Calculated properties

Formula	Symmetry	Case	Method	Remark	Specific surface energy [J/m²]
Sc2SbTe	P4/mmm	(110) surface plane, 11.6 Å thick film	PET-OMAD-S (machine-learned potential)	-	0.51
triclinic CuWO4	-	(100) surface plane, 4.6 Å thick film	AM05	not the ground state; doubtful: it includes the strain energy of another functional's geometry	2.82